Simulation summary

| Crystal | Space group | Functional | Result | measured |
|---|---|---|---|---|
| orthorhombic perovskite erbium orthoaluminate | - | r2SCAN0 | D_calc 8.19 g/cm^3; formation energy ΔE_cp relative to the most competing phases -8 meV/atom | - |
| orthorhombic mercury(II) chromate | #62 | DFT (r2SCAN) | D_calc 5.80 g/cm^3; formation energy ΔE_cp relative to the most competing phases 23 meV/atom; cohesive energy 3.85 eV/atom | HgCrO4 (monoclinic): density = 6.06 g/cm³ (298 K) |
| orthorhombic Nd₂SeS₂ | #62 | r2SCAN+rVV10 | D_calc 5.86 g/cm^3; formation energy ΔE_cp relative to the most competing phases -10 meV/atom | - |
| Cu2HfI6 | P-1 | r2SCAN+rVV10 | D_calc 5.69 g/cm^3; formation energy ΔE_cp relative to the most competing phases 33 meV/atom; cohesive energy 3.25 eV/atom | - |
| monoclinic Ta₆B₄C₅ | #12 | DFT (r2SCAN) | D_calc 12.96 g/cm^3; formation energy ΔE_cp relative to the most competing phases 108 meV/atom; cohesive energy 7.94 eV/atom; density of states at the Fermi level 0.24 per eV per atom | - |
| RhAsSe | R-3 | r2SCAN+rVV10 | D_calc 8.10 g/cm^3; formation energy ΔE_cp relative to the most competing phases 62 meV/atom; cohesive energy 4.48 eV/atom | RhAsSe (pyrite-type derivative): density = 8.16 g/cm³ (298 K, X-ray density) |
| orthorhombic platinum gallium germanide Pt₂GaGe | #26 | DFT (r2SCAN) | D_calc 13.68 g/cm^3; formation energy ΔE_cp relative to the most competing phases -25 meV/atom; cohesive energy 5.14 eV/atom; density of states at the Fermi level 0.21 per eV per atom | - |
| trigonal calcium zinc arsenide CaZn₂As₂ | #164 | r2SCAN+rVV10 | D_calc 5.19 g/cm^3; formation energy ΔE_cp relative to the most competing phases -95 meV/atom; cohesive energy 3.14 eV/atom | density = 5.06 g/cm³ (CaAl2Si2 type, X-ray density, X-ray diffraction) |
| AlB2-type ZrB2 | P6/mmm | DFT (r2SCAN) | D_calc 6.07 g/cm^3; formation energy ΔE_cp relative to the most competing phases -279 meV/atom; cohesive energy 7.09 eV/atom; density of states at the Fermi level 0.09 per eV per atom | density = 6.1 g/cm³ (theoretical density), cohesive energy = 484.15 kcal/mol (derived from formation enthalpy at 298 K) |
| tetragonal ruthenium niobium oxide Ru₃Nb₄O₁₄ | #136 | DFT (r2SCAN) | D_calc 6.29 g/cm^3; formation energy ΔE_cp relative to the most competing phases 43 meV/atom; cohesive energy 6.24 eV/atom; density of states at the Fermi level 0.22 per eV per atom | - |
| trigonal calcium yttrium thorium selenide CaY₂Th₄Se₁₂ | #162 | r2SCAN+rVV10 | D_calc 5.71 g/cm^3; formation energy ΔE_cp relative to the most competing phases 111 meV/atom; cohesive energy 5.62 eV/atom | - |
| tetragonal lithium holmium telluride LiHoTe₂ | #141 | DFT (r2SCAN) | D_calc 6.19 g/cm^3; formation energy ΔE_cp relative to the most competing phases 26 meV/atom | - |
| monoclinic K₄Cu₂Te₂S | #15 | DFT (r2SCAN) | D_calc 3.01 g/cm^3; cohesive energy 2.97 eV/atom | - |
| tetragonal Cr₄₆Rh₇Al₆ intermetallic | #139 | DFT (r2SCAN) | D_calc 7.04 g/cm^3; formation energy ΔE_cp relative to the most competing phases 50 meV/atom; cohesive energy 3.92 eV/atom; density of states at the Fermi level 0.26 per eV per atom | - |
| SnNb2O6 | P3 | DFT (r2SCAN) | D_calc 5.25 g/cm^3; formation energy ΔE_cp relative to the most competing phases 86 meV/atom; cohesive energy 6.19 eV/atom | - |
| monoclinic Hf₂Zr₃TaC₃N₃ | #10 | DFT-PBEsol | D_calc 10.44 g/cm^3; formation energy ΔE_cp relative to the most competing phases 23 meV/atom; density of states at the Fermi level 0.27 per eV per atom | - |
| rhombohedral La₅Cu₃Ga₂Si₃BrF | #160 | r2SCAN+rVV10 | D_calc 5.93 g/cm^3; formation energy ΔE_cp relative to the most competing phases 25 meV/atom; cohesive energy 4.94 eV/atom; density of states at the Fermi level 0.50 per eV per atom | - |
| rhombohedral WP₈O₁₂ | #166 | DFT (r2SCAN) | D_calc 3.45 g/cm^3; formation energy ΔE_cp relative to the most competing phases 75 meV/atom; cohesive energy 4.98 eV/atom | - |
| Ba2Nb5HO9 | P4/mmm | DFT (r2SCAN) | D_calc 6.83 g/cm^3; cohesive energy 6.44 eV/atom; density of states at the Fermi level 0.165 per eV per atom | - |
| rhombohedral Sc₈B₈N₃Cl | #160 | DFT (r2SCAN) | D_calc 3.87 g/cm^3; formation energy ΔE_cp relative to the most competing phases 43 meV/atom; cohesive energy 6.20 eV/atom; density of states at the Fermi level 0.30 per eV per atom | - |
| MgHf2N3 | Pnma | DFT (r2SCAN) | D_calc 10.46 g/cm^3; formation energy ΔE_cp relative to the most competing phases 5 meV/atom; cohesive energy 6.57 eV/atom; density of states at the Fermi level 0.15 per eV per atom | - |
| monoclinic VSbO₅ | #11 | r2SCAN+rVV10 | D_calc 5.17 g/cm^3; formation energy ΔE_cp relative to the most competing phases 120 meV/atom; cohesive energy 5.03 eV/atom | - |
| monoclinic AuAl intermetallic | #11 | DFT (LDA) | D_calc 11.19 g/cm^3; formation energy ΔE_cp relative to the most competing phases 55 meV/atom; density of states at the Fermi level 0.23 per eV per atom | AuAl (distorted MnP (B31) type, P21/m): density = 11 g/cm³ (X-ray density, Guinier X-ray diffraction) |
| tetragonal LiPN₂ | #122 | DFT (r2SCAN) | D_calc 2.95 g/cm^3; formation energy ΔE_cp relative to the most competing phases -213 meV/atom; cohesive energy 4.59 eV/atom | - |
| orthorhombic C2A | #53 | DFT (r2SCAN) | D_calc 3.49 g/cm^3; formation energy ΔE_cp relative to the most competing phases 180 meV/atom; cohesive energy 5.97 eV/atom | Ca2Al2O5 (orthorhombic, Ima2): density = 3480 kg/m³, or 3.48 g/cm³ (prepared at 2500 MPa, X-ray density) |
| hexagonal Na₂Ba₄C₁₂H₇ | #187 | r2SCAN+rVV10 | D_calc 3.59 g/cm^3; cohesive energy 5.07 eV/atom; density of states at the Fermi level 0.181 per eV per atom | - |
| tetragonal copper cadmium indium sulfide Cu₂Cd₅InS₈ | #111 | DFT (r2SCAN) | D_calc 4.74 g/cm^3; formation energy ΔE_cp relative to the most competing phases 44 meV/atom; cohesive energy 3.11 eV/atom; density of states at the Fermi level 0.39 per eV per atom | - |
| tetragonal Hf₄PdAu intermetallic | #123 | DFT (r2SCAN) | D_calc 14.23 g/cm^3; formation energy ΔE_cp relative to the most competing phases 2 meV/atom; cohesive energy 5.98 eV/atom; density of states at the Fermi level 0.63 per eV per atom | - |
| cubic BaSrPdTiO₆ | #216 | DFT (r2SCAN) | D_calc 6.36 g/cm^3; formation energy ΔE_cp relative to the most competing phases 53 meV/atom; cohesive energy 5.47 eV/atom | - |
| cubic In₂SiF₆ | #225 | r2SCAN+rVV10 | D_calc 4.26 g/cm^3; formation energy ΔE_cp relative to the most competing phases 27 meV/atom; cohesive energy 4.47 eV/atom | - |
| Zr2InB3 | P-3m1 | DFT (r2SCAN) | D_calc 6.77 g/cm^3; formation energy ΔE_cp relative to the most competing phases 66 meV/atom; cohesive energy 6.22 eV/atom; density of states at the Fermi level 0.39 per eV per atom | - |
| Li2CoO2 | P-3m1 | r2SCAN+U+rVV10 | D_calc 4.11 g/cm^3 | - |